First-principles data

Q: What does MACE-MPA-0 (machine-learned potential) give for CrAu4 [No. 87]?
A: The formation energy per atom is 0.03 eV per atom.